{"formula": "gaseous OsO2Cl⁺", "case": "singlet, cation of: chlorodioxoosmium", "xc": "ωB97M-V//ωB97X-D3(BJ)", "E(triplet) − E(singlet) [eV]": 0.54}
{"formula": "gaseous LaF", "case": "name: lanthanum monofluoride", "xc": "PBE0-D3(BJ)//ωB97X-D3(BJ)", "E(triplet) − E(singlet) [eV]": 0.03}
{"formula": "gaseous InO2⁺", "case": "singlet, cation of: indium dioxide", "xc": "r2SCAN-D4//ωB97X-D3(BJ)", "remark": "a ground state's spin is unsure", "E(triplet) − E(singlet) [eV]": -0.02}
{"formula": "gaseous Rh(NMe2)2⁻", "case": "singlet, anion of: bis(dimethylamido)rhodium", "xc": "ωB97M-V//ωB97X-D3(BJ)", "remark": "a ground state's spin is unsure; spin-contaminated", "E(triplet) − E(singlet) [eV]": -0.03}
{"formula": "gaseous LaCp", "case": "name: (cyclopentadienyl)lanthanum", "xc": "B2GP-PLYP-D3(BJ)//ωB97X-D3(BJ)", "remark": "a ground state's spin is unsure", "E(triplet) − E(singlet) [eV]": 0.05}
{"formula": "gaseous HfCp(NH2)", "case": "name: amido(cyclopentadienyl)hafnium", "xc": "B2GP-PLYP-D3(BJ)//ωB97X-D3(BJ)", "E(triplet) − E(singlet) [eV]": 0.19}
{"formula": "gaseous Ru(CO)(PMe3)", "case": "name: carbonyl(trimethylphosphine)ruthenium", "xc": "PBE0-D3(BJ)//ωB97X-D3(BJ)", "remark": "a ground state's spin is unsure", "E(triplet) − E(singlet) [eV]": 0.11}
{"formula": "gaseous Hf(EtCp)(NMe2)2⁻", "case": "singlet, anion of: bis(dimethylamido)(ethylcyclopentadienyl)hafnium", "xc": "ωB97M-V//ωB97X-D3(BJ)", "remark": "more diffuse functions might bind the anion more", "E(triplet) − E(singlet) [eV]": 0.40}
{"formula": "gaseous HfCp(NMe2)2⁻", "case": "singlet, anion of: (cyclopentadienyl)bis(dimethylamido)hafnium", "xc": "r2SCAN-D4//ωB97X-D3(BJ)", "remark": "more diffuse functions might bind the anion more; the ion is at best metastable", "E(triplet) − E(singlet) [eV]": 0.26}
{"formula": "gaseous Nb(NtBu)(NEt2)2⁻", "case": "singlet, anion of: (tert-butylimido)bis(diethylamido)niobium", "xc": "B2GP-PLYP-D3(BJ)//ωB97X-D3(BJ)", "E(triplet) − E(singlet) [eV]": 0.43}
{"formula": "gaseous Ir(CNMe)⁻", "case": "singlet, anion of: (methyl isocyanide)iridium", "xc": "r2SCAN-D4//ωB97X-D3(BJ)", "E(triplet) − E(singlet) [eV]": 0.61}
{"formula": "gaseous Mo(EtCp)(CO)(NO)", "case": "name: carbonyl(ethylcyclopentadienyl)(nitrosyl)molybdenum", "xc": "B2GP-PLYP-D3(BJ)//ωB97X-D3(BJ)", "E(triplet) − E(singlet) [eV]": 1.16}
{"formula": "gaseous OsOCl⁻", "case": "singlet, anion of: chlorooxoosmium", "xc": "B2GP-PLYP-D3(BJ)//ωB97X-D3(BJ)", "E(triplet) − E(singlet) [eV]": 0.31, "relative electronic energy of the quintet (singlet = 0) [eV]": 0.65}
{"formula": "gaseous ZrCl2(OEt)⁻", "case": "singlet, anion of: dichloro(ethoxo)zirconium", "xc": "ωB97M-V//ωB97X-D3(BJ)", "E(triplet) − E(singlet) [eV]": 0.28}
{"formula": "gaseous Mo(OMe)4", "case": "name: tetramethoxomolybdenum", "xc": "PBE0-D3(BJ)//ωB97X-D3(BJ)", "remark": "a ground state's spin is unsure", "E(triplet) − E(singlet) [eV]": -0.09}
{"formula": "gaseous CMe2", "case": "name: dimethylcarbon", "xc": "PBE0-D3(BJ)//ωB97X-D3(BJ)", "remark": "a ground state's spin is unsure", "E(triplet) − E(singlet) [eV]": -0.16}
{"formula": "gaseous PtCl3⁺", "case": "singlet, cation of: platinum trichloride", "xc": "B2GP-PLYP-D3(BJ)//ωB97X-D3(BJ)", "E(triplet) − E(singlet) [eV]": 0.24}
{"formula": "gaseous HfCl(NH2)", "case": "name: amidochlorohafnium", "xc": "PBE0-D3(BJ)//ωB97X-D3(BJ)", "remark": "the spin-orbit correction may lower a closed shell slightly too much", "E(triplet) − E(singlet) [eV]": 0.39}
{"formula": "gaseous ZrEtCl2⁻", "case": "singlet, rearranged, anion of: dichloro(ethyl)zirconium", "xc": "ωB97M-V//ωB97X-D3(BJ)", "remark": "a ground state's spin is unsure", "E(triplet) − E(singlet) [eV]": 0.13}
{"formula": "gaseous Y(EtCp)2⁻", "case": "singlet, anion of: bis(ethylcyclopentadienyl)yttrium", "xc": "ωB97M-V//ωB97X-D3(BJ)", "remark": "spin-contaminated", "E(triplet) − E(singlet) [eV]": 0.23}
{"formula": "gaseous Rh(C2H4)⁻", "case": "singlet, anion of: (ethylene)rhodium", "xc": "ωB97M-V//ωB97X-D3(BJ)", "remark": "spin-contaminated", "E(triplet) − E(singlet) [eV]": 0.23}
{"formula": "gaseous Nb(NMe2)4⁻", "case": "singlet, anion of: tetrakis(dimethylamido)niobium", "xc": "B2GP-PLYP-D3(BJ)//ωB97X-D3(BJ)", "remark": "a ground state's spin is unsure; the ion is at best metastable", "E(triplet) − E(singlet) [eV]": 0.16}
{"formula": "gaseous Si(SiH3)2", "case": "name: bis(silyl)silicon", "xc": "r2SCAN-D4//ωB97X-D3(BJ)", "E(triplet) − E(singlet) [eV]": 0.11}
{"formula": "gaseous Ti(OEt)3⁻", "case": "singlet, anion of: triethoxotitanium", "xc": "r2SCAN-D4//ωB97X-D3(BJ)", "E(triplet) − E(singlet) [eV]": 0.26}